First-principles data

Within HSE06, the vacancy–carbon complex (Va$_{B}$–C$_{N}$) in zinc-blende boron nitride (lowest-energy configuration for each charge state) (remark: not checked against measurements) is found to have a minimum principal component of the elastic dipole tensor, charge state -1, Fermi level at the valence band maximum (positive for expansion) of -3.5 eV, a middle of the three eigenvalues of the elastic dipole P, charge state q = -1, Fermi level pinned at the VBM, P > 0 for expansion of 8.0 eV and a largest principal elastic dipole component, q = -1, Fermi level referenced to and set at the VBM (positive sign for lattice dilation) of 15.0 eV.